Calculated properties

Crystal; Space group; System; Method; Remark; Result
orthorhombic ZnSiO₃; Amm2; -; DFT-HSE06; doubtful; harmonic average of the effective mass of holes over crystal directions 1.787 m0
monoclinic HfWO₅; C2/m; Cm chemical order, 86% hetero-pairs; DFT-PBEsol; doubtful; harmonic average of the effective mass of holes over crystal directions 2.216 m0
orthorhombic TlNa₄Cl₅; Immm; -; DFT-r2SCAN; doubtful; harmonic average of the effective mass of holes over crystal directions 0.708 m0
C6H6Se4; P21; at 2 GPa; r2SCAN+D3(BJ); doubtful; harmonic average of the effective mass of holes over crystal directions 1.381 m0
triclinic C₄H₁₂Br₆O₄Ta₂; P1̄; at a pressure of 1.5 GPa; HSE12+SOC; doubtful; harmonic average of the effective mass of holes over crystal directions 3.485 m0
monoclinic ZnWO₄; P2/c; (010) plane strained biaxially by +2%; DFT-PBEsol; doubtful; harmonic average of the effective mass of holes over crystal directions 1.425 m0
trigonal CsAlAsH; P3m1; (0001) plane strained biaxially by +2.4%; TM; -; "harmonic average of the effective mass of holes over crystal directions 1.272 m0; E_strained − E_unstrained 7.187 meV/atom; mean biaxial stress (tension positive) 1.985 GPa"
monoclinic C₁₀Cl₄N₄S₄; P2₁/c; -; DFT (LDA); doubtful; harmonic average of the effective mass of holes over crystal directions 8.950 m0